First-principles data

Formula; Space group; System; Functional; Remark; Result
MoCrGe2S2; P2/m, No. 10; -3% biaxial strain in the (001) plane; GGA-PBEsol; -; "longest center-to-vertex distance in the S coordination polyhedron 2.344 Å; strain perpendicular to the (001) plane 2.880 %"
Li2VSe2; P-4m2; P-4m2 order with 67% unlike pairs; r2SCAN meta-GGA; -; "density of states within about 0.4 eV of the Fermi energy 0.297 states/eV per atom; DOS spin polarization near EF 97.87 %; maximum atom-resolved spin moment 2.574 μB"
MoSeTe; P3m1, No. 156; at 2 GPa; PBE+D3(BJ); -; "density of states at the Fermi energy 0.296 states/eV per atom; average band velocity magnitude at EF 3.384 10⁵ m/s"
Ni3Au3Sn2; R-3m; +1% biaxial strain in the (10-10) plane; r2SCAN meta-GGA; -; volume per atom 16.3 Å³ per atom
SnGe3Si2N8; Pm, No. 6; +0.5% biaxial strain in the (001) plane; DFT-LDA; -; "longest center-to-vertex distance in the Si coordination polyhedron 1.819 Å; strain perpendicular to the (001) plane -0.316 %"
zirconium germanate; P-4m2, No. 115; -; optB88-vdW; doubtful; hole effective mass (harmonic mean over directions) 1.628 m_0
PdNi3Si4; Pm, No. 6; -; MS2; -; density of states within about 0.2 eV of the Fermi energy 0.297 states/eV per atom
NbTaC2; P4/mmm, No. 123; -; PET-MAD-S 1.6 (machine-learned potential); -; "elastic stiffness c44 86.14 GPa; νH 0.260; polycrystalline longitudinal elastic wave velocity vl 6.121 km s⁻¹; speed of sound (shear waves, polycrystal) 3.485 km s⁻¹; θD^el 515.4 K"
MgZn2O3; Cm; -; MACE-MPA-0 (machine-learned potential); -; total energy with respect to the Cmc21 configuration with 33% unlike-atom pairs -2.355 meV/atom
GaAlSb2; P-4m2; -; HSE06 hybrid DFT; -; calculated minimum direct band gap 1.286 eV
MgCdHg2Se4; Pmm2, No. 25; -; HSE06@PBE; -; calculated minimum direct band gap 1.001 eV
Mo3Si5C8; P3m1; -0.75% biaxial strain in the (0001) plane; GGA-PBEsol; -; density of states within about 0.4 eV of the Fermi energy 0.401 states/eV per atom